Crystal; Space group; Theory; Result
Sn2VI6; C2/m; DFT-HSE06; computed band gap 2.35 eV
orthorhombic BaGdAgPo3; Cmcm, #63; r2SCAN+rVV10; "number of electrons in occupied 5p states per Ba atom 6.0; occupied Ba 5p band center relative to the valence band maximum -13.89 eV; number of electrons in occupied 5d states per Gd atom 1.9; occupied Gd 5d band center relative to the valence band maximum -2.64 eV; number of electrons in occupied 4f states per Gd atom 7.1; occupied Gd 4f band center relative to the valence band maximum -5.80 eV"
PbMgCdO4; Imma; DFT-r2SCAN; "mean Bader atomic volume of lead 13.8 Å^3; mean Bader atomic volume of magnesium 4.8 Å^3; mean Bader atomic volume of cadmium 17.5 Å^3; mean Bader atomic volume of oxygen 14.5 Å^3"
cubic K4NaHg3F12; Im-3m, #229; DFT-HSE06; computed band gap 0.00 eV